Simulation summary

Compound; Space group; Case; Theory; Result
TaPd2; Cmcm, #63; biaxial ε∥ = +1.6%, (001) plane; PBEsol; "DOS within ~0.2 eV of EF 0.792 states/eV per atom; strain energy 9.999 meV per atom; ⟨σ∥⟩ (tension positive) 5.470 GPa"
Pd2Ag2Al; I4/mmm, #139; under +4.5% shear between [100] and [001]; mBEEF; "DOS within ~0.2 eV of EF 0.252 states/eV per atom; strain energy 5.248 meV per atom; shear stress τ 2.543 GPa"
ScPt2Ni; P4/mmm, #123; -; LDA; "DOS within ~0.2 eV of EF 0.855 states/eV per atom; ⟨vF⟩ 2.941 10⁵ m/s; spin polarisation near the Fermi level -8.98 %; largest local magnetic moment (spin contribution) 0.149 μ_B"
ZrHfNbN3; P3m1, #156; -2.25% (0001) biaxial strain, out-of-plane dimension fixed; optPBE-vdW; "DOS within ~0.2 eV of EF 0.346 states/eV per atom; strain energy 24.02 meV per atom; ⟨σ∥⟩ (tension positive) -15.17 GPa"
RhSn; P63/mmc; -; HISS; DOS within ~0.2 eV of EF 0.270 states/eV per atom
Ti6PtAu; Pm-3, #200; fixed Ti6PtIn cell; HSE06; DOS within ~0.2 eV of EF 0.761 states/eV per atom
Zr4NiPd; I422, #97; -; WC; DOS within ~0.2 eV of EF 1.168 states/eV per atom
Cu3AsTe2Se2; C2, #5; uniaxially strained by +1% along [001]; TASK; DOS within ~0.2 eV of EF 0.251 states/eV per atom